Compound & Space group & System & Theory & Remark & Result \\
\hline
Ta3N5 & Cmcm & Mo on Ta's site, on the 8f site with 6 N neighbours at a mean 2.09 Å & r²SCAN & - & Bader charge of the Mo atom (defect charge +1) 2.40 e; Bader charge of the Mo atom (defect charge 0) 2.24 e; Bader charge of the Mo atom (defect charge -1) 2.04 e \\
dissociation of adsorbed Rh(CH2CHCH) into adsorbed Rh and adsorbed CH2CHCH on the mixed Al/Rh-terminated RhAl(110) surface & - & - & rev-vdW-DF2 & - & Rh-C distance in the transition state (breaking bond) 2.92 Å; magnitude of the transition state's imaginary frequency (rigid slab) 65 cm-1; net Bader charge on the adsorbate in the transition state -1.60 e; zero-point correction to the forward barrier -0.04 eV \\
gas-phase dissociative ionization e⁻ + MoO2(NEtMe) → MoO2 + NEtMe⁺ (rearranged) + 2 e⁻ & - & - & B2GP-PLYP-D3(BJ)//ωB97X-D3(BJ) & not checked against measurements & thermochemical threshold energy at 0 K 9.19 eV \\
perovskite SrTiO3 with 2 Ba for Sr in 8 formula units & - & one quasi-random cell, stress-free, space group Cm, pseudocubic axes a ≤ b ≤ c & PBEsol on r2SCAN+rVV10 geometries & this method missed its lab check & optical permittivity along a 6.31; optical permittivity along b 6.15; optical permittivity along c 6.15 \\
H2O2-induced oxidation in water of the Si–Ge linkage in a Si(OH)3–GeH3 cluster representing SiGe & - & 3 more waters included explicitly, 1 mol dm⁻³ etchant, oxidation proceeds stepwise & LC-ωPBE-D3(BJ)/SMD//B3LYP-D4 & this method missed its lab check; the change with temperature is unreliable; ωB97M-V's barriers for Ge and SiGe are far above those from measured etch rates & log10 of the Eyring rate per bond in s⁻¹ (80 °C, 1 mol/L of etchant) -5.7 \\
gaseous SiH2Ph & - & name: dihydrido(phenyl)silicon & ωB97M-V//ωB97X-D3(BJ) & - & Si 3p share of the extra electron's orbital in the relaxed anion 66 %; Si 3s share of the extra electron's orbital in the relaxed anion 17 %; C 2p share of the extra electron's orbital in the relaxed anion 11 %; H 1s share of the extra electron's orbital in the relaxed anion 5 %; root-mean-square radius of the extra electron's orbital in the relaxed anion 2.0 Å \\
clean (110)-oriented RuAl surface & - & surface Ru atom (bonded to 6 Al and 4 Ru, and to S of the adsorbate; 0.1 Å above the adsorbate-free surface's top heavy atom; one of 2 alike) beside adsorbed atomic S, 1.00 nm⁻² coverage & r2SCAN ΔSCF on r2SCAN+rVV10 geometries & its lab check passed, but had no case like this & core-level Ru 3d5/2 binding-energy shift (relative to the substrate's own line) 0.32 eV; initial-state part of the Ru 3d5/2 shift (relative to the substrate's own line) 0.40 eV; final-state (screening) part of the Ru 3d5/2 shift (relative to the substrate's own line) -0.08 eV \\
amorphous oxide with a metal composition of In:Ga:Zn = 3:1:1 & - & Ga atom (bonded to 4 O at 1.79 to 1.90 Å) (the higher in coupling of 2 such), defect-free, melt-quenched sample 4 & r2SCAN with semicore states & such values missed their lab check; a learned potential made the glass & quadrupole coupling C_Q of ⁷¹Ga 21.0 MHz \\
H-capped Si(111) (one H per first-layer Si) functionalized with 2.6 Cl per nm² by displacement of H & - & recoil ejection of Cl from the surface, outward normal impulse on an outermost chlorine atom bound to 1 surface silicon atom, 1.15 nm² simulation cell at 0 K & r²SCAN & - & length of its Cl-Si bond to the surface (before the kick) 2.08 Å; Bader charge of the kicked Cl (before the kick) -0.75 e \\
Cl on O's site in amorphous In-Ga-Zn oxide (In:Ga:Zn = 2:1:2) & - & at an O site originally bonded to Zn at 2.01 Å, In at 2.08 Å, In at 2.19 Å, In at 2.24 Å & HISS & a learned potential made the glass; not checked against measurements; one site in one model; the ion has left its site, so it's more like an interstitial near a neutral vacancy & transition level below conduction band (+1/-1) -0.16 eV \\
thermal ALD of IrAl on Al/Ir-terminated IrAl(110) from IrCp(CO)2, then AlI3, then H2 & - & doses: 10 Pa for 2 s then 100 Pa for 10 s then 100 Pa for 10 s, with 5 s purges & a mean-field microkinetic model on RPBE//rev-vdW-DF2 (worse than guessing on published processes) & this model missed its lab check; the model has no sink for the precursor's carbon, so any that stays limits growth; no growth of IrAl; that may be false, as this functional puts deposition too far uphill & net Al growth per cycle (100 °C) 0.00 atoms/nm²; net Ir growth per cycle (100 °C) 0.00 atoms/nm² \\
Σ5 (001) twist grain boundary in CsCl-type NiAl & - & - & LAK + Landauer transport & the same calculation in r2SCAN missed its lab check on pure metals' clean boundaries & specific resistance 1.22 fΩ m²; mean electron reflection probability 54.5 %; Landauer conductance per area 0.4462 ×10¹⁵ S/m² \\
amorphous HfO2 with 6.7 OH/nm² & - & reaction O-H* + HfCp(NMe2)3 → O-Hf(C5H5)(NMe2)2* + HNMe2 (HfCp(NMe2)3 = (cyclopentadienyl)tris(dimethylamido)hafnium) at a full inhibitor layer of hexanethiol (bound by HexSH + OH* → C6H13S* + H2O; 4.2 per nm²), 1.19 nm² surface unit cell, gas-phase pressure of 10 Pa & transition-state theory on optB88-vdW//r2SCAN+rVV10 & not checked against measurements; from a constrained structure, not a true saddle; one patch of a glass that a learned potential made; the final products' energy is unknown; with estimated vibrations & log10 of the net rate per site in s⁻¹, ignoring competing reactions (150 °C) -61.5; log10 of the net rate per site in s⁻¹, ignoring competing reactions (250 °C) -51.1; log10 of the net rate per site in s⁻¹, ignoring competing reactions (350 °C) -44.0 \\
α-quartz SiO2 & P3221 & N on O's site next to interstitial F, in its lowest form at each charge & r²SCAN & not checked against measurements & lowest principal value of the elastic dipole (positive if it expands the crystal) (charge 0) 0.4 eV; middle principal value of the elastic dipole (positive if it expands the crystal) (charge 0) 3.2 eV; highest principal value of the elastic dipole (positive if it expands the crystal) (charge 0) 5.2 eV \\
first intermediate in the aqueous cleavage of the Si-O bond of Si(OH)3-OSiH3 (a cluster model of SiO2) by HF with H3PO4 & - & 3 further explicit waters, etchant at 1 mol/L, its parts already together, associative path; at this point: adduct & B3LYP-D4/C-PCM & - & Si-O distance (bond to the leaving group) 1.783 Å; Si-F distance (new bond) 1.715 Å; angle between the new bond and the bond to the leaving group 178 degrees \\
decomposition of surface-bound CCHCHCCCHO to surface-bound CCHCHCCCO and hydrogen adatom on Mo(111) & - & - & harmonic transition-state theory on optB88-vdW//rev-vdW-DF2 & the same calculation in rev-vdW-DF2 missed its lab check on barriers & log10 of the forward rate constant in s⁻¹ (200 °C) 6.9; log10 of the forward rate constant in s⁻¹ (300 °C) 8.0; log10 of the forward rate constant in s⁻¹ (400 °C) 8.8; log10 of the backward rate constant in s⁻¹ (300 °C, per site at unit coverages) 4.8 \\
iridium & Fm-3m, no. 225 & freestanding 4 nm (111) film, 18 ML, T = 300 K, I ∥ [10-1] & PBEsol on rescaled r2SCAN geometries & not checked against measurements; a lower magnetic state may have been missed & ballistic conductance per width 91.7 G₀/nm; ballistic conductance per cross-sectional area 1.78 ×10¹⁵ S/m²; ratio to the bulk's ballistic conductance per area 0.872; ratio to the bulk's conductivity (at the same constant relaxation time) 0.739 \\
dissociation of adsorbed Pt(CH2) into Pt* and CH2* on Pt(111) & - & - & rev-vdW-DF2 & this method missed its lab check & activation barrier from the adsorbed reactant 0.74 eV \\
bare (111) face of copper & - & reaction [C2H4S]H* + RuO4 → [C2H4S]ORuO2(OH)* at a full inhibitor layer of ethanethiol (bound by EtSH → C2H5S* + ½ H2; 6.1 per nm²), surface cell area 1.48 nm² & rev-vdW-DF2//r2SCAN+rVV10 & not checked against measurements; a product has no bond to the surface, and might desorb; other bonds change too & reaction energy (from the separated reactants to the adsorbed products) -1.22 eV \\
wurtzite-type AlN(0001) capacitor with Si-terminated CoSi2(001) electrodes at zero bias & - & t = 8 cation planes, CoSi2 (C1, fluorite) strained to film, abrupt, single-domain & r2SCAN+rVV10 & not checked against measurements & lower principal strain of the electrode to fit the film (positive if tensile) -2.6 %; higher principal strain of the electrode to fit the film (positive if tensile) 1.2 % \\
gas-phase reaction Cu(hfac)2 + HF → CuF(hfac) + Hhfac & - & hfac: hexafluoroacetylacetonato & ωB97M-V//PBE0-D3(BJ) & not checked against measurements & reaction enthalpy at 298 K 98.3 kJ/mol; Gibbs energy of reaction at 298 K and 1 bar 77 kJ/mol; Gibbs energy of reaction at 500 K and 1 bar 60 kJ/mol; Gibbs energy of reaction at 700 K and 1 bar 44 kJ/mol \\
bare TiN(100) & - & O atom (bonded to H and C, and to Ti of the surface; donating an H bond to O) of intact adsorbed acetylacetone (enol), coverage 0.86 per nm² & r2SCAN ΔSCF on r2SCAN+rVV10 geometries & not checked against measurements & core-level O 1s binding-energy shift (relative to O bonded to H and C in gaseous Hacac, after adding the adsorbate-free surface's work function) -3.21 eV; initial-state part of the O 1s shift (relative to O bonded to H and C in gaseous Hacac, after adding the adsorbate-free surface's work function) -0.84 eV; final-state (screening) part of the O 1s shift (relative to O bonded to H and C in gaseous Hacac, after adding the adsorbate-free surface's work function) -2.37 eV \\
CCHCC adsorbed on Si-terminated PtSi(011) (axes b < a < c) & - & - & rev-vdW-DF2 & this method missed its lab check & formation energy (against CH4(g) and H2(g)) 7.10 eV \\
gaseous BMe(NMe3) & - & name: methyl(trimethylamine)boron & binary-encounter-Bethe (BEB) theory on Hartree-Fock orbitals with an ωB97M-V threshold & not checked against measurements & total electron-impact ionization cross section at 8 eV 1.24 Å²; total electron-impact ionization cross section at 10 eV 2.22 Å²; total electron-impact ionization cross section at 12 eV 2.95 Å²; total electron-impact ionization cross section at 15 eV 4.10 Å²; total electron-impact ionization cross section at 20 eV 7.23 Å²; total electron-impact ionization cross section at 30 eV 12.0 Å² \\
tetragonal (P42/nmc) ZrO2 with Y on 6.25% of the cation sites, Si on 3.12% of the cation sites and compensating vacancies on 1.56% of the O sites & - & stress-free, one quasi-random Zr29Y2SiO63 cell & PBEsol & not checked against measurements & shortest edge of the pseudocubic cell 5.082 Å; middle edge of the pseudocubic cell 5.104 Å; longest edge of the pseudocubic cell 5.170 Å \\
monoclinic ZrO2(-111), hydroxylated (4.5 bridging OH per nm²) & - & reaction C2H3O2* + H2O → AcOH + OH* at a full inhibitor layer of acetic acid (bound by AcOH + OH* → C2H3O2* + H2O; 4.5 per nm²), surface cell area 1.33 nm² & r2SCAN+rVV10 & this method missed its lab check on layers' densities and losses; a higher saddle may lie on the way; the saddle may be that of another motion & activation barrier (from the adsorbed state) 1.40 eV; transition-state energy (relative to the separated reactants) 0.17 eV \\
gaseous Ir(CH2CHCHCH2)Cp & - & - & PBE0-D3(BJ) & - & shortest Ir-C distance (centre to ligand) 2.107 Å; longest Ir-C distance (centre to ligand) 2.249 Å; intrinsic atomic orbital charge on the central Ir 0.78 e; Bader charge on the central Ir 0.56 e \\
Ga3≡N• dangling bond near the SiO2/polar GaN interfaces & - & 0.8 Å into the GaN from interface 2, the N face, (000-1), of GaN against SiO2, total charge 0, reaction: N• + H2 → N-H + H & r2SCAN+rVV10 & one path at one site in one model; not checked against measurements & reverse barrier 0.67 eV \\
AlMe3 adsorbed on AlN(0001), with three F for every four top Al atoms & - & not dissociated, surface concentration 1.00E14 cm-2 & HSE06-D3//r2SCAN+rVV10 & not checked against measurements; the slab has an unscreened polarization field; counts from the monomer, though the vapour can be largely dimers; a bond of the surface opens & adsorption energy (negative if bound) -3.61 eV \\
3C-silicon carbide & F-43m, no. 216 & substitutional boron impurity at the silicon site complexed with a substitutional boron impurity at the silicon site, ground-state configuration in each charge state & DD-r2SCAN & the pair may not be bound; not checked against measurements & transition level above valence band (-1/-2) 1.40 eV; pressure coefficient of the transition level's height above the valence band (-1/-2) -10 meV/GPa; pressure coefficient of the transition level's depth below the conduction band (-1/-2) 8 meV/GPa \\
gaseous Mo(CNMe) & - & name: (methyl isocyanide)molybdenum & ωB97M-V//ωB97X-D3(BJ) & a ground state's spin is unsure & Mo 4d share of the orbital emptied by vertical ionization 42 %; C 2p share of the orbital emptied by vertical ionization 32 %; N 2p share of the orbital emptied by vertical ionization 18 %; root-mean-square radius of the orbital emptied by vertical ionization 1.8 Å \\
amorphous InGaZnO4 with 6.9 OH groups/nm² & - & surface O atom (bonded to Zn and Ga, and to B of the adsorbate; 0.5 Å below the adsorbate-free surface's top heavy atom) beside reacted B2H6 (split into B2H5 (on O) and H (on Ga)), 0.86 nm⁻² coverage & PBEsol ΔSCF on r2SCAN+rVV10 geometries & its lab check passed, but had no case like this; one small patch, and a learned potential made the glass; the surface is metastable, as it has a lower form; other products may be lower & core-level O 1s binding energy (from the vacuum level of the adsorbate-free surface, calibrated to one measured line) 536.55 eV; core-level O 1s binding-energy shift (relative to the substrate's own line) 1.90 eV \\